ωB97M-V/SMD//B3LYP-D4 with 12 explicit outer waters predicts that the [In(C₆H₄O₂)₃]³⁻ anion in water (octahedral, singlet, ligand bound by 6 phenolic O; ligand, in any protonation state: catecholate) has a total IAO charge on the outer water molecules of -0.72 e. ωB97M-V/SMD//B3LYP-D4 with 12 explicit outer waters gives aqueous [Ag(CH2N5)2]⁻ (linear, singlet, ligand bound by 2 ring N; ligand, in any protonation state: 5-aminotetrazolate) a total IAO charge on the outer water molecules of -0.43 e. ωB97M-V/SMD//B3LYP-D4 with 12 explicit outer waters predicts that the monoanion [GeCl₃]⁻ in water solution (trigonal pyramidal, singlet) has a total IAO charge on the outer water molecules of -0.17 e. ωB97M-V/SMD//B3LYP-D4 with 12 explicit outer waters gives aqueous [WCl2(OH)2(H2O)2] (octahedral, triplet) a total IAO charge on the outer water molecules of 0.30 e.